Computed values

compound & symmetry & method & result \\
\hline
Cu2AuSbSe4 & I-42m, no. 121 & PET-OMat-S (machine-learned potential) & elastic constant C44 23.97 GPa; highest zone-centre vibration of the computed cell 192.8 cm⁻¹; Poisson's ratio (Hill average) 0.369; longitudinal speed of sound in a polycrystal 3.564 km/s; transverse speed of sound in a polycrystal 1.623 km/s; elastic Debye temperature 187.1 K \\
ZnIn2Te4 & I-4, no. 82 & DFT-PBEsol & elastic constant C44 21.41 GPa; Poisson's ratio (Hill average) 0.262; longitudinal speed of sound in a polycrystal 2.967 km/s; transverse speed of sound in a polycrystal 1.685 km/s; elastic Debye temperature 174.3 K \\
Ta3W2N5 & P-6m2, no. 187 & SevenNet-0 (machine-learned potential) & elastic constant C44 88.25 GPa; Poisson's ratio (Hill average) 0.337; longitudinal speed of sound in a polycrystal 5.652 km/s; transverse speed of sound in a polycrystal 2.804 km/s; elastic Debye temperature 425.6 K \\
YHfIr2 & P4/mmm, no. 123 & SevenNet-l3i5 (machine-learned potential) & elastic constant C44 28.40 GPa; Poisson's ratio (Hill average) 0.406; longitudinal speed of sound in a polycrystal 3.729 km/s; transverse speed of sound in a polycrystal 1.485 km/s; elastic Debye temperature 187.1 K \\
Ti5Ni3 & P4/mmm, no. 123 & EAM (force field) & elastic constant C44 83.07 GPa; Poisson's ratio (Hill average) 0.355; longitudinal speed of sound in a polycrystal 5.449 km/s; transverse speed of sound in a polycrystal 2.584 km/s; elastic Debye temperature 350.6 K \\
CdSbSe3 & R-3 & MACE-MPA-0+D3(BJ) (machine-learned potential) & elastic constant C44 5.21 GPa; Poisson's ratio (Hill average) 0.330 \\
Nb4VRu & P4/mmm, no. 123 & SevenNet-0 (machine-learned potential) & elastic constant C44 14.88 GPa; Poisson's ratio (Hill average) 0.450; longitudinal speed of sound in a polycrystal 5.020 km/s; transverse speed of sound in a polycrystal 1.518 km/s; elastic Debye temperature 200.7 K \\
SiSbSe3 & R-3, no. 148 & SevenNet-0+D3(BJ) (machine-learned potential) & elastic constant C44 8.47 GPa; Poisson's ratio (Hill average) 0.290 \\
TiVCSi & P-3m1, no. 164 & PET-OMAD-S (machine-learned potential) & elastic constant C44 170.8 GPa; Poisson's ratio (Hill average) 0.220; longitudinal speed of sound in a polycrystal 8.440 km/s; transverse speed of sound in a polycrystal 5.057 km/s; elastic Debye temperature 731.9 K \\
Cs2RbRhCl6 & Fm-3m, no. 225 & DFT-PBEsol & elastic constant C44 3.06 GPa; Poisson's ratio (Hill average) 0.333 \\
AgCu2PTe4 & I-42m, no. 121 & PET-MAD-S 1.6 (machine-learned potential) & elastic constant C44 26.31 GPa; Poisson's ratio (Hill average) 0.332; longitudinal speed of sound in a polycrystal 3.618 km/s; transverse speed of sound in a polycrystal 1.814 km/s; elastic Debye temperature 201.9 K \\
CrGe2 & I4/mmm, no. 139 & hybrid DFT (HSE06) & elastic constant C44 162.4 GPa; Poisson's ratio (Hill average) 0.180; longitudinal speed of sound in a polycrystal 6.590 km/s; transverse speed of sound in a polycrystal 4.119 km/s; elastic Debye temperature 569.0 K \\